Computed values

When iridium diffusion by exchange with a vacancy in TiSi (Pnma) (on the Ti site, paired with a V_Ti, axes b < c < a, rich limits from the pure elements or spontaneous vacancy formation, competing phases ignored) is calculated with PBEsol on r2SCAN geometries (remark: the same calculation in r2SCAN missed its lab check; diffusion in real samples may be far faster), the activation energy of diffusion with equilibrium vacancies, Ti-rich is 6.22 eV and the activation energy of diffusion with equilibrium vacancies, Si-rich is 4.51 eV.

We ran LAK on r2SCAN geometries on a Ga atom (neighbours O at 1.90, 1.91, 1.95, 1.96 and 1.98 Å; nearest metal Ga at 2.81 Å; 2.91 Å from the defect) at an O vacancy holding one H (charge 0; as H on metal; the missing O was bonded to 3 Ga; nearest metals Ga at 1.5 Å, Ga at 2.9 Å, Ga at 3.1 Å, Ga at 3.2 Å and Ga at 3.3 Å) in amorphous oxide of Ga and Zn in the atomic ratio 5:1 (remark: a learned potential made the glass; this form is never the stable one in HSE06) and found that its s-orbital spin population in the atom's PAW sphere is 0.005 electrons, its l = 1 projected spin population in the atom's PAW augmentation sphere is 0.005 electrons and its local d spin magnetization in the PAW sphere is 0.001 electrons.

We ran HSE06-D3(BJ)//r2SCAN+rVV10 on the reaction Si* + F* + CH3SH(g) → Si(SCH3)* + HF(g) at a top Si atom (originally bonded to 3 N and 1 F) on β-Si3N4(0001) facet functionalized with F at 6.0/nm² and NH at 6.0/nm² (1.50 nm² supercell) (remark: not checked against measurements) and found that its energy change on ligand uptake is 0.73 eV.

We ran r2SCAN on a Zn atom (bonded to 4 O at 1.89 to 2.05 Å) in amorphous Ga-Zn oxide (Ga:Zn = 1:2) (defect-free, quenched sample 5) (remark: such values missed their lab check; a learned potential made the glass) and found that its ⁶⁷Zn quadrupolar coupling constant C_Q is -22.0 MHz and its asymmetry parameter of the nuclear quadrupole interaction is 0.81.

When an added V atom in a-Hf41Si11N48 (largest interstitial voids as initial sites, relaxed, arithmetic mean over sites) is calculated with r2SCAN (remark: this method missed its lab check; a learned potential made the glass; single hops understate the barrier to diffusion), the Em of the easiest single hop is 1.26 eV and the E_sol(TS) of the lowest-barrier hop, ref. bulk V is 1.62 eV.

When an O atom (bonded to 1 In and 3 Zn; 3.07 Å from the defect) at an O vacancy holding one H (charge +1; as H on metal; the missing O was bonded to 4 Zn; nearest metals Zn at 1.9 Å, Zn at 2.0 Å, Zn at 2.2 Å, Zn at 2.3 Å and Zn at 2.7 Å) in amorphous In-Zn oxide (In:Zn = 1:5) is calculated with HSE06 on r2SCAN geometries (remark: such values missed their lab check; a learned potential made the glass), the ¹⁷O NMR quadrupolar coupling parameter C_Q is 1.19 MHz.

We ran harmonic transition-state theory on RPBE//rev-vdW-DF2 on the reaction Si2H6* + Cl* → SiH3SiH2* + HCl* on Si-terminated MnP-type RhSi(011) (axes b < a < c) precovered with 8.8 Cl per nm² (supercell area of 1.58 nm²) (remark: an adsorbed state may be short-lived; DFT didn't follow the whole path) and found that its base-10 logarithm of the per-site reverse rate constant in s⁻¹ at 300 °C and unit coverages is 3.9.

We ran r2SCAN+rVV10 + harmonic transition-state theory on rescaled rev-vdW-DF2 geometries and vibrations on F penetration into Mo(100) (fluorine at 1.3 atoms per nm², moving from its lowest energy minimum at depths up to 2.15 Å to its lowest at depths of 2.15 to 4.3 Å) (remark: not checked against measurements) and found that its log10 of the rate coefficient in 1/s at 200 °C is 3.7, its log10 of the rate coefficient in 1/s at 300 °C is 5.2 and its log10 of the rate coefficient in 1/s at 400 °C is 6.2.

When the F_{O}–Zn_{In} complex in cubic In2O3 (charge +1, spin 1/2, on the In site with 6 O at a mean 2.19 Å, about C1 symmetry, nucleus: In with 6 O at 2.12 to 2.26 Å, 3.86 Å from the atom with the most spin) is calculated with HSE06, the ¹¹⁵In nuclear quadrupole coupling constant is 157 MHz, the nuclear quadrupole coupling asymmetry η is 0.65, the Voronoi spin population of the atom is -0.004 electrons, the s-orbital spin population in the atom's PAW sphere is -0.003 electrons, the local p-channel spin population (PAW-sphere projection) is -0.003 electrons and the d-projected spin magnetization within the atom's PAW sphere is 0.001 electrons.

We ran ωB97M-V/SMD//B3LYP-D4 with no outer waters on the water-solvated [MoO(C2O4)(OH)(H2O)2] complex (distorted octahedral, doublet, ligand bound by 2 carboxyl O; ligand, in any protonation state: oxalate) and found that its energy of the highest occupied molecular orbital is -9.365 eV, its E_LUMO (possibly a diffuse state) is -0.605 eV, its ΔE_solv (continuum model) is -198.4 kJ mol⁻¹ and its electric dipole moment is 17.81 D.

When the band of the scissor of CH2 bonded to C and Ru (mixed with the C-C stretch of CH2 bonded to C and Ru; antisymmetric deformation of CH3 bonded to C; 2 modes per cell) at the reacting site after the step O-H* + Ru(EtCp)(dmpd) → O-Ru(dmpd)* + EtCpH (dmpd = 2,4-dimethylpentadienyl) on α-cristobalite SiO2(101) with 4.9 single silanols per nm² (1.6 nm² cell) is calculated with PBEsol (remark: not checked against measurements; the product may have lower forms; rough, from few k-points), the in-plane infrared intensity Ix + Iy per cell is 17 km/mol.

When the antipolar Pbca phase of ZrO2 with Ga substituted on 12.5% of the cation sites and 3.12% of the O sites vacant for charge compensation (Zr28Ga4O62 SQS supercell, one configuration, matched to the polar phase's (001) plane at -2% biaxial strain, own lowest-energy orientation) is calculated with r2SCAN+rVV10 (remark: not checked against measurements), the calculated band gap Eg (counting any defect levels) is 4.08 eV.

We ran PBEsol on HSE06 geometries on Ti on Al's site next to Zn on Al's site in wurtzite AlN (P63mc) (charge +1, spin 1/2, about Cs symmetry, nucleus: Zn with 4 N at 1.95 to 2.21 Å, part of the defect, 2.21 Å from the atom with the most spin) (remark: the isotropic part lacks core polarization) and found that its isotropic hyperfine coupling constant of ⁶⁷Zn is -20.4 MHz and its axial component (A∥ − A_iso)/2 of the ⁶⁷Zn hyperfine tensor is 7.64 MHz.

We ran r2SCAN on HSE06 geometries on a vanadium substitutional on boron in c-BN (charge 0, spin 1, about Td symmetry, nucleus: B with 4 N at 1.55 to 1.57 Å, 4.44 Å from the atom with the most spin, mean of 12 alike) and found that its ¹¹B quadrupolar coupling constant CQ is -0.11 MHz and its Voronoi spin population of the atom is 0.000 electrons.

We ran PBE0-D3(BJ)//ωB97X-D3(BJ) on the reactant complex of the gas-phase ligand exchange Hf(N(CH3)2)4 + AlH(CH3)2 → HfH(N(CH3)2)3 + Al(N(CH3)2)(CH3)2 (singlet state) (remark: not checked against measurements) and found that its H(298 K) − ΣH(free reactants, 298 K) is -117.7 kJ mol⁻¹.

We ran RPBE ΔSCF on r2SCAN+rVV10 geometries on a C atom (bonded to 2 H, C and Zn) of intact adsorbed ZnEt2 on bare, unpassivated NiSi(010) (space group No. 62, Pnma setting, b shortest) (adsorbed at an areal density of 0.44/nm²) (remark: its lab check passed, but had no case like this; the thin slab distorts; the surface is metastable, as it has a lower form; at best metastable, as a reacted form is lower) and found that its BE(C 1s) relative to the Fermi edge with single-line experimental calibration is 283.22 eV.